Calculated properties

Within LDA, Pt₃Al₃NbTi (Pmm2) is found to have a D(E) averaged from about 0.4 eV below to about 0.4 eV above EF of 0.662 states/eV per atom.

The neutral Sc self-interstitial (Scᵢ) in Al₃GaSc₁₂ (P4/mmm) (32-atom cell) was studied in optPBE-vdW, where its D(E) averaged from about 0.4 eV below to about 0.4 eV above EF equals 1.239 states/eV per atom.

A Mg-on-Sc substitution (Mg(Sc)) in Ru₂BiScO₆ (R3) (1 in 4) was studied in BEEF-vdW (remark: doubtful: the average over energy may be far from the value at the Fermi level itself, and can even change the other way), where its D(E) averaged from about 0.4 eV below to about 0.4 eV above EF equals 0.716 states/eV per atom.

Within r²SCAN+SOC, a neutral C vacancy (Vac(C)) in V₂Ta₃CN₄ (P6̄m2) (40-atom cell) is found to have a D(E) averaged from about 0.4 eV below to about 0.4 eV above EF of 0.342 states/eV per atom.

Ga substituting for Zn in Sr4Zn (Pm-3m) (1 in 8) was studied in PBEsol, where its D(E) averaged from about 0.4 eV below to about 0.4 eV above EF equals 1.327 states/eV per atom.

A Co-on-Ga substitution (Co(Ga)) in D019 GaFe₃ (P6₃/mmc) (1 in 6) was studied in HSE06, where its D(E) averaged from about 0.4 eV below to about 0.4 eV above EF equals 0.340 states/eV per atom, its spin polarization near EF equals -34.39 %, its net magnetic moment of the simulation cell (spin only) equals 54.48 μ_B and its largest atomic spin magnetic moment equals 3.166 μ_B.

NiPS (P2₁/c) was studied in HISS, where its D(E) averaged from about 0.4 eV below to about 0.4 eV above EF equals 0.425 states/eV per atom.

Ti₆N (P3̄1m) was studied in LDA, where its D(E) averaged from about 0.4 eV below to about 0.4 eV above EF equals 1.002 states/eV per atom.

A W-on-Mo substitution (W(Mo)) (site 3 of 4) in Mo₃Ta (P1̄) (1 in 24) was studied in r²SCAN+SOC, where its D(E) averaged from about 0.4 eV below to about 0.4 eV above EF equals 0.460 states/eV per atom.

Within optB88-vdW, MoW₆Nb (Cmmm) is found to have a D(E) averaged from about 0.4 eV below to about 0.4 eV above EF of 0.444 states/eV per atom.

Within PBEsol, Ir₈ZrY₃ (Cm) (remark: doubtful: the average over energy may be far from the value at the Fermi level itself, and can even change the other way) is found to have a D(E) averaged from about 0.4 eV below to about 0.4 eV above EF of 0.737 states/eV per atom.

Within SCAN, N substituting for C (site 5 of 5) in WTi2Si2C5 (R3m) (20% N) is found to have a D(E) averaged from about 0.4 eV below to about 0.4 eV above EF of 0.244 states/eV per atom.

Sn₂Zr₃HfN₂ (P3m1) was studied in MS0 (remark: doubtful), where its D(E) averaged from about 0.4 eV below to about 0.4 eV above EF equals 0.459 states/eV per atom.

Within HSEsol, a Co-on-Pt substitution (Co(Pt)) in In₄PtMg (I4/mcm) (1 in 4) is found to have a D(E) averaged from about 0.4 eV below to about 0.4 eV above EF of 0.393 states/eV per atom.

A Sn-on-Sb substitution (Sn(Sb)) in La₄SbSe₃ (I4/mmm) (1 in 5) was studied in r²SCAN, where its D(E) averaged from about 0.4 eV below to about 0.4 eV above EF equals 0.543 states/eV per atom.

Within r²SCAN, PbSnHg₂Cu₄Se₈ (Imm2) is found to have a D(E) averaged from about 0.4 eV below to about 0.4 eV above EF of 0.388 states/eV per atom and a mixing enthalpy with respect to Amm2 Cu₂HgSnSe₄ and Amm2 Cu₂HgPbSe₄ of -3.044 meV atom⁻¹.

A Si-on-Al substitution (Si(Al)) in AlIn₂Sc₅ (Fmmm) (1 in 4) was studied in HSE03, where its D(E) averaged from about 0.4 eV below to about 0.4 eV above EF equals 0.884 states/eV per atom.

Within r²SCAN, a Cd-on-Pd substitution (Cd(Pd)) (next to 7 Au, 3 Cu and 2 Pd) in CuAu₂Pd₂ (C2/m) (12.5% Cd) (remark: doubtful: the average over energy may be far from the value at the Fermi level itself, and can even change the other way) is found to have a D(E) averaged from about 0.4 eV below to about 0.4 eV above EF of 0.379 states/eV per atom.

Within r²SCAN, an In-on-Mo substitution (In(Mo)) in MoMgF₆ (R3̄) (1 in 4) (remark: doubtful: the average over energy may be far from the value at the Fermi level itself, and can even change the other way) is found to have a D(E) averaged from about 0.4 eV below to about 0.4 eV above EF of 0.256 states/eV per atom.

A Nb-on-Mo substitution (Nb(Mo)) (site 3 of 3) in Mo₃WS₂Te₆ (Pm) (1 in 6) was studied in r²SCAN+SOC, where its D(E) averaged from about 0.4 eV below to about 0.4 eV above EF equals 0.290 states/eV per atom.

TiZr₄N₅ (I4/m) was studied in r²SCAN, where its D(E) averaged from about 0.4 eV below to about 0.4 eV above EF equals 0.374 states/eV per atom.

A substitutional Re impurity (Re(Ir)) in Ir (iridium) (1.85% Re) was studied in HSE06, where its D(E) averaged from about 0.4 eV below to about 0.4 eV above EF equals 0.648 states/eV per atom.

Within r²SCAN, BiPd₁₄Pt (Amm2) is found to have a D(E) averaged from about 0.4 eV below to about 0.4 eV above EF of 1.454 states/eV per atom.

A neutral C vacancy (V(C)) (site 4 of 5) in WNb₃HfC₅ (R3m) (40-atom cell) was studied in r²SCAN, where its D(E) averaged from about 0.4 eV below to about 0.4 eV above EF equals 0.313 states/eV per atom.

MoNb₄S₁₀ (R3m) was studied in rev-vdW-DF2, where its D(E) averaged from about 0.4 eV below to about 0.4 eV above EF equals 0.583 states/eV per atom.

Al substituting for Si (next to 1 C) in Ge3SiC (Cm) (25% Al) was studied in AM05, where its D(E) averaged from about 0.4 eV below to about 0.4 eV above EF equals 0.101 states/eV per atom.

WGeSi (Fmm2) was studied in r²SCAN, where its D(E) averaged from about 0.4 eV below to about 0.4 eV above EF equals 0.163 states/eV per atom.

Zr3Pt3AlGa2 (Amm2) was studied in HSE06, where its D(E) averaged from about 0.4 eV below to about 0.4 eV above EF equals 0.206 states/eV per atom.

Within PBEsol, Sb substituting for Nb in a sheet of HfNb2Se6 (1 in 6) is found to have a D(E) averaged from about 0.4 eV below to about 0.4 eV above EF of 0.401 states/eV per atom.

Within HSE06, a Zn-on-In substitution (Zn(In)) in GaInMg₂ (P4/mmm) (25% Zn) is found to have a D(E) averaged from about 0.4 eV below to about 0.4 eV above EF of 0.301 states/eV per atom.

An Ir-on-Sr substitution (Ir(Sr)) in infinite-layer CuSrO₂ (P4/mmm) (1 in 8) was studied in PBEsol, where its D(E) averaged from about 0.4 eV below to about 0.4 eV above EF equals 0.160 states/eV per atom.

Nb substituting for Ta in Zr2TaMoC4 (P1) (1 in 4) was studied in PBEsol (remark: doubtful: the cells may differ in a second way, such as a distortion that only some of them made, so their differences needn't come from the stated change), where its D(E) averaged from about 0.4 eV below to about 0.4 eV above EF equals 0.355 states/eV per atom.